Computed values

tetragonal Tb₂FeGa₈ (P4/mmm), (001) facet, terminated by 2 Ga, with Fe beneath by r²SCAN → work function 4.13 eV
hexagonal NiTa₃S₆ (P6₃22), (101̄1) facet, S-terminated, with S, Ta, S, S, Ta, S, S, Ta, S and Ni beneath by r²SCAN → work function 5.21 eV
tetragonal ScRh₄In₃ (I4/mmm), (101) facet, terminated by a half-occupied layer of Rh, with In, Rh, In, Rh and Sc beneath by r²SCAN → work function 4.59 eV
hexagonal HoCuSi (P6₃/mmc), (101̄0) facet, terminated by a half-occupied layer of Ho, with CuSi beneath by r²SCAN → work function 2.33 eV
monoclinic ErNi₂B₂ (C2/c), (310) facet, NiB₂-terminated, with Er beneath by r²SCAN → work function 4.21 eV
orthorhombic ScFeB₄ (Pbam), (010) facet, B-terminated, with B and Sc beneath by r²SCAN → work function 4.70 eV
monoclinic Sc₅SbSe₅ (C2/m), (001) facet, Se-terminated, with Sc and Se beneath by r²SCAN → work function 4.83 eV
orthorhombic ZrBi (Cmcm), (001) facet, Bi-terminated, with Zr beneath by r²SCAN → work function 4.49 eV
Sr2Pd2Ge (Fdd2), (010) surface, ending in Sr over 2 Pd by r²SCAN → work function 2.24 eV
tetragonal Mg₂CoRh₅B₂ (P4/mbm), (110) facet, MgRh₂-terminated, with B beneath by r²SCAN → work function 4.52 eV
ScZrTi2As2 (I4mm), (103) surface, ending in half a plane of As over Ti, As and Sc by r²SCAN → work function 3.90 eV
cubic Sc₆Al₂N (Fm3̄m), (100) facet, Sc₂Al₂-terminated, with Sc₄N beneath by r²SCAN → work function 3.25 eV
tetragonal Mg₂InGa₂ (P4/mbm), (110) facet, Ga-terminated, with Mg₂Ga₂ beneath by r²SCAN → work function 4.28 eV
rhombohedral CaIr₃Si₇ (R3̄c), (112̄3) facet, Si-terminated, with Ca beneath by r²SCAN → work function 3.91 eV
CoNi3 (Pmmm), (010) surface, ending in 2 Ni over CoNi by r²SCAN → work function 4.77 eV
La6FeCoIn2 (I4mm), (001) surface, ending in La4Co over Fe by r²SCAN → work function 2.96 eV